DFT results

Within r2SCAN, MnAgZnIn [P4mm] (-2.25% uniaxial strain along [110], other dimensions held) is found to have a mean nearest-neighbour distance of 2.687 Å, a minimum distance from Ag to its nearest neighbors of 2.692 Å and a distance from Ag to its farthest first-shell neighbor of 3.114 Å.